Simulation summary

| Crystal | Symmetry | Method | Remark | Net magnetic moment [μB/atom] |
|---|---|---|---|---|
| ZrSnTe3 | Fddd | HSE06 hybrid DFT | - | 0.00 |
| V2IrC | R-3m | r2SCAN meta-GGA | - | 0.00 |
| rhombohedral Dy6WO12 | R-3, #148 | r2SCAN meta-GGA | 4f moments left out | 0.00 |
| KBa2V4Si2N11 | P4bm | r2SCAN meta-GGA | - | 0.00 |
| Mg3MnO4 | Cmmm | r2SCAN+U | - | 0.00 |
| Pd3Si2 | P21/m | r2SCAN meta-GGA | - | 0.00 |
| orthorhombic Ho2Te3 (holmium(III) telluride) | Fddd, #70 | r2SCAN+rVV10 | 4f moments left out | 0.00 |
| cubic BaCaSi | F-43m, #216 | r2SCAN+rVV10 | - | 0.00 |
| monoclinic yttrium oxytungstate | - | HSE06 hybrid DFT | - | 0.00 |
| β-Nb2C | P-31m | r2SCAN meta-GGA | - | 0.00 |
| rhombohedral Mg2NiCuSnSb | R3m, #160 | r2SCAN+rVV10 | - | 0.00 |
| monoclinic Lu2Sc4SiS5 | C2/m, #12 | r2SCAN meta-GGA | - | 0.00 |